Computed values

PET-OMAD-S (machine-learned potential) predicts that tetragonal Nb₈Ir (I4/mmm) (remark: without LO-TO splitting) has a highest optical phonon frequency at Γ of 215 1/cm.

HISS gives the (110) surface of NbIr8 (I4/mmm) (11.6 Å film) a calculated Eg of 0.0 eV.

optB86b-vdW predicts that the point defect Pb_{Nb} (5-fold site) in tetragonal BaNb₄O₆ (P4/mmm) (with 6.25% lead) has a density of states within about 0.4 eV of the Fermi energy of 0.251 states/eV per atom.

BEEF-vdW predicts that the point defect Ni_{Rh} in L10 VRh (1 out of 16) has a density of states within about 0.4 eV of the Fermi energy of 1.105 states/eV per atom.

HSE predicts that the neutral point defect V_{Te} (site 1 of 2) in orthorhombic ordered AgSn₀.₅Si₀.₅Te₂ (Fmm2) (cell size N_atoms = 32) has a calculated largest gap near EF of 0.840 eV and a calculated highest occupied to lowest unoccupied eigenvalue gap of 0.840 eV.

r²SCAN predicts that trigonal ordered W₀.₅Mo₀.₅SiC₂ (P3m1) has an atomic volume of 11 A^3/atom.

r²SCAN predicts that the (110) surface of TiRuRhAl (F-43m) (8.5 Å film) has a mean nearest-neighbour distance of 2.544 Å, a z_max − z_min of the slab's atomic positions of 6.587 Å and a shortest interatomic distance d_min of 2.485 Å.

r²SCAN+SOC predicts that the (110) surface of Ti3Te4 (C2/m) (3.6 Å film) (remark: doubtful: it includes the strain energy of another functional's geometry) has a surface energy σ of 0.6 J m-2.

r²SCAN predicts that the point defect Sb_{Ge} (14-fold site) in tetragonal MnRu₄Ge₃ (I4/mmm) (1 out of 12) (remark: doubtful: it includes the strain energy of another functional's geometry) has a substitution energy E_sub of 1.0 eV.

GGA-PBEsol gives Cu4Hg2Sn2Te7I (P1) (middle pair) a pair interaction energy (negative = attractive) of -0.058 eV.

MACE-MPA-0 (machine-learned potential) predicts that Co substituting for Fe in Mn2Fe2PtNi11 (P2/m) (1 in 4) has a substitution energy E_sub of 0.5 eV.

r²SCAN gives the point defect Ag_{Rh} (site 5 of 7) in trigonal RhCo (P3m1) (with 4.76% silver) a density of states within about 0.4 eV of the Fermi energy of 1.041 states/eV per atom, a spin polarization ratio near the Fermi energy of -29.02 %, a total spin moment ms of the cell of 49.07 μ_B and a maximum site-projected spin moment of 2.167 μ_B.